Calculated properties

amorphous InGaZnO4 quenched at 3 K/ps, O atom (neighbours Ga at 1.83 Å (which has 5 O), In at 2.11 Å (5 O), In at 2.20 Å (6 O)), pristine, quenched model 1, 1 eV broadening, energies calibrated against the measured ZnO peak by LAK with a full core hole on r²SCAN geometries (remark: such values missed their lab check; a learned potential made the glass) => O K-edge XANES onset energy at σ = 0.25 Mb 531.79 eV, center of mass of the O K-edge XAS spectrum between 528 and 548 eV 538.13 eV, X-ray absorption peak energy Ep (O K edge, 1st of 2 peaks) 533.5 eV, energy of the 2nd of 2 maxima in the oxygen K-edge X-ray absorption spectrum 537.4 eV